Simulation summary

Compound; Space group; Functional; Energy of formation [eV/atom]
MoTc2B2; C2/m; DFT (PBEsol); -0.41
Bi2Sb4Te3; P-3m1; r2SCAN+rVV10; -0.14
Cu2NiIn; Pnma; r2SCAN meta-GGA; -0.06
Co2In2Si3; R-3m; r2SCAN meta-GGA; -0.27
Nb3As4; Pnma; r2SCAN+rVV10; -0.56
FeNbO2F4; P-3; r2SCAN+U+rVV10; -2.87
SrCuO; P4/nmm; r2SCAN meta-GGA; -1.82
CrSn3P4; P-1; r2SCAN+rVV10; -0.16